Calculated properties

Task: estimate the GGA-PBEsol result for a (110) film of BaY2Ag3 (about 8 Å thick (on the ordered crystal's own axes)).
Answer: a-axis lattice constant 5.238 angstrom, unit cell dimension b 11.16 angstrom, avg. NN distance rNN 3.034 angstrom and height difference Δz between the highest and lowest atoms 6.022 angstrom

Task: estimate the r²SCAN+D3(BJ) result for 1T-hafnium diselenide.
Answer: a-axis lattice constant 3.751 angstrom and lattice parameter c 6.209 angstrom
In experiments on it, a = 3.733, c = 6.146 Å (C6).

Task: estimate the r²SCAN result for the point defect Mn_Co in SrIrCoSi2 (space group #119) (1 in 5).
Answer: a-axis lattice constant 4.042 angstrom, lattice parameter c 10.65 angstrom, avg. dopant–NN distance (4 neighbors) 2.463 angstrom and relative change in volume per atom 0.755 %

Q: What does r²SCAN give for the point defect Si_Ga in Ba2Mg6Ga3 (space group #157) (1 in 9)?
A: The a-axis lattice constant is 8.639 angstrom, the lattice parameter c is 4.651 angstrom, the avg. dopant–NN distance (5 neighbors) is 2.798 angstrom and the relative change in volume per atom is -0.779 %.

Q: What does GGA-PBEsol give for Hf3FeRh2 (space group #123)?
A: The a-axis lattice constant is 3.189 angstrom, the lattice parameter c is 9.606 angstrom, the mass density is 13.55 g/cm³, the avg. NN distance rNN is 2.742 angstrom and the shortest nearest-neighbor distance is 2.713 angstrom.

Q: What does r²SCAN give for Sc4BBrCl4 (space group #12)?
A: The a-axis lattice constant is 16.09 angstrom, the unit cell dimension b is 3.610 angstrom, the lattice parameter c is 7.614 angstrom, the mass density is 3.189 g/cm³, the avg. NN distance rNN is 2.485 angstrom and the conventional-cell β is 103.9 deg.

Q: What does r²SCAN give for the point defect Lu_U in UV2 (space group #227) (1 in 8)?
A: The a-axis lattice constant is 7.297 angstrom, the avg. dopant–NN distance (16 neighbors) is 3.086 angstrom and the relative change in volume per atom is 1.270 %.

Q: What does r²SCAN give for the point defect Mn_Co in CaCo2BP (space group #107) (1 in 10)?
A: The a-axis lattice constant is 3.623 angstrom, the lattice parameter c is 10.27 angstrom, the avg. dopant–NN distance (4 neighbors) is 2.066 angstrom and the relative change in volume per atom is 0.392 %.

Q: What does r²SCAN give for the point defect Mg_In (site 2 of 4) in In7P5As2 (space group #119) (1 in 14)?
A: The a-axis lattice constant is 4.192 angstrom, the lattice parameter c is 42.08 angstrom, the avg. dopant–NN distance (4 neighbors) is 2.578 angstrom and the relative change in volume per atom is -0.406 %.

Task: estimate the r²SCAN result for the point defect Ir_Ga in alpha-gallium(III) oxide (space group #167) (1 in 16).
Answer: a-axis lattice constant 5.005 angstrom, lattice parameter c 13.47 angstrom, avg. dopant–NN distance (6 neighbors) 2.056 angstrom and relative change in volume per atom 1.028 %

Q: What does r²SCAN give for Mo substituting for Cr in La2Cr2C3 (space group C2/m) (1 in 8)?
A: The a-axis lattice constant is 10.45 angstrom, the unit cell dimension b is 3.592 angstrom, the lattice parameter c is 5.929 angstrom, the avg. dopant–NN distance (4 neighbors) is 2.055 angstrom and the relative change in volume per atom is 1.437 %.

Task: estimate the r²SCAN result for RbCdIrCl6 (space group #149).
Answer: a-axis lattice constant 6.532 angstrom and lattice parameter c 7.291 angstrom